AlInSe<sub>3</sub> [P6<sub>3</sub>/mmc, no. 194]
functional: PBE+D3(BJ)
Voigt–Reuss–Hill shear modulus: 21.65 GPa
Hill-averaged Young's modulus: 58.41 GPa
elastic modulus C<sub>11</sub>: 86.95 GPa
elastic modulus C<sub>12</sub>: 67.45 GPa
elastic modulus C<sub>13</sub>: 35.19 GPa
elastic modulus C<sub>33</sub>: 130.4 GPa

NiPtZn<sub>4</sub>Li<sub>2</sub> [R-3m, no. 166]
functional: PET-OMat-S (machine-learned potential)
lowest Γ-point phonon frequency excluding acoustic modes (imaginary reported as negative): 73.40 cm⁻¹